Calculated properties

PBEsol predicts that a Bi atom occupying a Ga lattice site (site 1 of 3) in intermetallic FeGa in R-3m, no. 166 (1 of 13 replaced) has an electronic density of states near the Fermi level (within about 0.4 eV) of 0.791 states/eV per atom, a spin polarisation of the electronic states near the Fermi level of -45.83 %, a total spin magnetic moment of the cell of 23.2 μB and a maximum local spin moment of 2.240 μB.
LDA predicts that Y3Si (yttrium silicide) in Pnma, no. 62 has an electronic density of states near the Fermi level (within about 0.4 eV) of 1.272 states/eV per atom.
WC gives Y6AsPSb4 in Cmmm, no. 65 an electronic density of states near the Fermi level (within about 0.4 eV) of 0.138 states/eV per atom.
HSE06 gives intermetallic TiIr2Cu in P4/mmm, no. 123 an electronic density of states near the Fermi level (within about 0.4 eV) of 0.608 states/eV per atom.
r2SCAN gives a neutral Ga-on-In antisite (5-fold site) in Ca2Zn4In3Ga in P-4m2 (30-atom cell) an electronic density of states near the Fermi level (within about 0.4 eV) of 0.340 states/eV per atom.
vdW-DF3-opt2 gives a neutral H interstitial in YB in Cmcm (36-atom cell) an electronic density of states near the Fermi level (within about 0.4 eV) of 0.663 states/eV per atom.
PBEsol gives Hf6VSb2 (hafnium vanadium antimonide) in P-62m, no. 189 an electronic density of states near the Fermi level (within about 0.4 eV) of 0.765 states/eV per atom, a G_Hill of 45.30 GPa, a Young's modulus E in the Hill approximation of 121.0 GPa, an elastic stiffness coefficient c11 of 173.0 GPa, an elastic stiffness coefficient c12 of 124.2 GPa and an elastic stiffness coefficient c13 of 88.44 GPa.
HSE06 predicts that a neutral Zr vacancy defect (site 2 of 2) in CaZr3N4 (calcium zirconium nitride) in P63/mmc, no. 194 (48-site supercell) has an electronic density of states near the Fermi level (within about 0.4 eV) of 0.176 states/eV per atom.
HSE12s gives a neutral Mg vacancy defect (site 4 of 5) in intermetallic Mg12RhIn3 in P4/mmm, no. 123 (32-site supercell) an electronic density of states near the Fermi level (within about 0.4 eV) of 0.384 states/eV per atom.
TM gives Th3P4-type Pa3As4 an electronic density of states near the Fermi level (within about 0.4 eV) of 1.612 states/eV per atom.
optPBE-vdW gives a S atom occupying a Se lattice site in Ti3Se (titanium selenide) in P1, no. 1 (1 of 8 replaced) an electronic density of states near the Fermi level (within about 0.4 eV) of 0.901 states/eV per atom.
r2SCAN predicts that a neutral Nb-on-Al antisite (site 3 of 6) in intermetallic Ta2NbNi3Al6 in Cm, no. 8 (36-site supercell) has an electronic density of states near the Fermi level (within about 0.4 eV) of 0.613 states/eV per atom.
HSE06 predicts that Zn substituting for Ag (next to 9 Ag and 3 Au) in AuAg5 in P-62m (1 in 30) (remark: doubtful) has an electronic density of states near the Fermi level (within about 0.4 eV) of 0.262 states/eV per atom.
HSE06 predicts that a Ge atom occupying a C lattice site in niobium subcarbide in P-3m1, no. 164 (1 of 9 replaced) has an electronic density of states near the Fermi level (within about 0.4 eV) of 0.351 states/eV per atom.
HSE06 gives Ti3Cu4Ge2 (titanium copper germanide) in P31m, no. 157 an electronic density of states near the Fermi level (within about 0.4 eV) of 0.351 states/eV per atom.
HISS predicts that Ag5Al3 in I4mm has an electronic density of states near the Fermi level (within about 0.4 eV) of 0.197 states/eV per atom.